DFT results

Crystal; Symmetry; Functional; Remark; Energy of mixing from Fe5Pt4Ni and Fe5Ag4Ni in the Pmmm structure [meV/atom]
intermetallic Fe5Ag3PtNi; Pmm2; GGA-PBEsol; doubtful: the cell and its end members may not have kept one structure; -4.339